monoclinic HfO2 (10-1)/fcc Pt (100) junction; r²SCAN+rVV10 (remark: this method missed its lab check); out-of-plane static εr of the film: 16.2